Task: estimate the scalar-relativistic r2SCAN result for a neutral H atom interacting with a neutral Ru atom in vacuum (lab energies for Ru on stationary H, classical scattering off the repulsive wall of the lowest electronic state found) (remark: not checked against measurements).
Answer: Sn at 10127 eV 208 eV Å², Sn at 30380 eV 304 eV Å², Sn at 101268 eV 355 eV Å² and Sn at 303804 eV 337 eV Å²

Task: estimate the scalar-relativistic r2SCAN result for a neutral Br atom interacting with a neutral Sb atom in vacuum (lab energies for Br on stationary Sb, classical scattering off the repulsive wall of the lowest electronic state found) (remark: not checked against measurements).
Answer: Sn at 166 eV 405 eV Å², Sn at 497 eV 757 eV Å², Sn at 1656 eV 1400 eV Å² and Sn at 4969 eV 2190 eV Å²

Q: What does scalar-relativistic r2SCAN give for a neutral Ti atom interacting with a neutral Cs atom in vacuum (lab energies for Ti on stationary Cs, classical scattering off the repulsive wall of the lowest electronic state found) (remark: not checked against measurements)?
A: The Sn at 136 eV is 259 eV Å², the Sn at 408 eV is 468 eV Å², the Sn at 1360 eV is 792 eV Å² and the Sn at 4080 eV is 1210 eV Å².

Q: What does scalar-relativistic r2SCAN give for an isolated pair of neutral Li and Sr atoms (lowest electronic state found, classical scattering by the repulsive part of the potential, Sr striking Li at rest, by laboratory energy) (remark: not checked against measurements)?
A: The Sn at 1363 eV is 398 eV Å², the Sn at 4088 eV is 575 eV Å², the Sn at 13625 eV is 779 eV Å² and the Sn at 40876 eV is 844 eV Å².

Task: estimate the scalar-relativistic r2SCAN result for a neutral F atom interacting with a neutral Lu atom in vacuum (lab energies for Lu on stationary F, classical scattering off the repulsive wall of the lowest electronic state found) (remark: not checked against measurements).
Answer: Sn at 1021 eV 518 eV Å², Sn at 3063 eV 962 eV Å², Sn at 10210 eV 1710 eV Å² and Sn at 30629 eV 2530 eV Å²

Q: What does scalar-relativistic r2SCAN give for an isolated pair of neutral Mo and Xe atoms (lowest electronic state found, classical scattering by the repulsive part of the potential, Xe striking Mo at rest, by laboratory energy) (remark: not checked against measurements)?
A: The Sn at 237 eV is 668 eV Å², the Sn at 711 eV is 1250 eV Å², the Sn at 2368 eV is 2260 eV Å² and the Sn at 7105 eV is 3650 eV Å².

Task: estimate the scalar-relativistic r2SCAN result for a neutral N atom interacting with a neutral Cr atom in vacuum (lab energies for N on stationary Cr, classical scattering off the repulsive wall of the lowest electronic state found) (remark: not checked against measurements).
Answer: Sn at 127 eV 79.8 eV Å², Sn at 381 eV 144 eV Å², Sn at 1269 eV 227 eV Å² and Sn at 3808 eV 278 eV Å²

Q: What does scalar-relativistic r2SCAN give for a neutral C atom interacting with a neutral Sb atom in vacuum (lab energies for Sb on stationary C, classical scattering off the repulsive wall of the lowest electronic state found) (remark: not checked against measurements)?
A: The Sn at 1114 eV is 522 eV Å², the Sn at 3341 eV is 886 eV Å², the Sn at 11137 eV is 1410 eV Å² and the Sn at 33412 eV is 1830 eV Å².

Task: estimate the scalar-relativistic r2SCAN result for a neutral I atom interacting with a neutral Lu atom in vacuum (lab energies for Lu on stationary I, classical scattering off the repulsive wall of the lowest electronic state found) (remark: not checked against measurements).
Answer: Sn at 238 eV 674 eV Å², Sn at 714 eV 1280 eV Å², Sn at 2379 eV 2390 eV Å² and Sn at 7136 eV 4040 eV Å²

Task: estimate the scalar-relativistic r2SCAN result for a neutral Mo atom interacting with a neutral Tc atom in vacuum (lab energies for Mo on stationary Tc, classical scattering off the repulsive wall of the lowest electronic state found) (remark: not checked against measurements).
Answer: Sn at 198 eV 430 eV Å², Sn at 594 eV 878 eV Å², Sn at 1980 eV 1730 eV Å² and Sn at 5940 eV 2760 eV Å²

Q: What does scalar-relativistic r2SCAN give for a neutral H atom interacting with a neutral Mn atom in vacuum (lab energies for H on stationary Mn, classical scattering off the repulsive wall of the lowest electronic state found) (remark: not checked against measurements)?
A: The Sn at 102 eV is 2.76 eV Å², the Sn at 306 eV is 3.82 eV Å², the Sn at 1018 eV is 4.29 eV Å² and the Sn at 3055 eV is 3.62 eV Å².

Q: What does scalar-relativistic r2SCAN give for a neutral Li atom interacting with a neutral C atom in vacuum (lab energies for C on stationary Li, classical scattering off the repulsive wall of the lowest electronic state found) (remark: not checked against measurements)?
A: The Sn at 273 eV is 94.5 eV Å², the Sn at 819 eV is 122 eV Å², the Sn at 2731 eV is 128 eV Å² and the Sn at 8192 eV is 98.5 eV Å².

Q: What does scalar-relativistic r2SCAN give for a neutral Nb atom interacting with a neutral Sn atom in vacuum (lab energies for Nb on stationary Sn, classical scattering off the repulsive wall of the lowest electronic state found) (remark: not checked against measurements)?
A: The Sn at 178 eV is 470 eV Å², the Sn at 535 eV is 881 eV Å², the Sn at 1783 eV is 1640 eV Å² and the Sn at 5348 eV is 2650 eV Å².

Task: estimate the scalar-relativistic r2SCAN result for an isolated pair of neutral He and Zn atoms (lowest electronic state found, classical scattering by the repulsive part of the potential, He striking Zn at rest, by laboratory energy) (remark: not checked against measurements).
Answer: Sn at 106 eV 14.4 eV Å², Sn at 318 eV 20.3 eV Å², Sn at 1061 eV 26.5 eV Å² and Sn at 3184 eV 28.8 eV Å²

Q: What does scalar-relativistic r2SCAN give for a neutral K atom interacting with a neutral Fe atom in vacuum (lab energies for K on stationary Fe, classical scattering off the repulsive wall of the lowest electronic state found) (remark: not checked against measurements)?
A: The Sn at 170 eV is 252 eV Å², the Sn at 510 eV is 446 eV Å², the Sn at 1700 eV is 795 eV Å² and the Sn at 5100 eV is 1140 eV Å².

Q: What does scalar-relativistic r2SCAN give for a neutral Cl atom interacting with a neutral Pt atom in vacuum (lab energies for Pt on stationary Cl, classical scattering off the repulsive wall of the lowest electronic state found) (remark: not checked against measurements)?
A: The Sn at 650 eV is 685 eV Å², the Sn at 1951 eV is 1320 eV Å², the Sn at 6503 eV is 2420 eV Å² and the Sn at 19509 eV is 3740 eV Å².